We ran DFT-PBEsol on ordered Cs$_{1.5}$Rb$_{0.5}$PdTe$_2$ in #5 (P = 4 GPa) (remark: without LO-TO splitting) and found that its maximum zone-center phonon frequency (no LO-TO splitting) is 222 cm⁻¹.

When ordered Hg$_{0.5}$Zn$_{0.5}$S in #122 (P = 4.5 GPa) is calculated with hybrid DFT (HSE06) (remark: without LO-TO splitting), the maximum zone-center phonon frequency (no LO-TO splitting) is 346 cm⁻¹.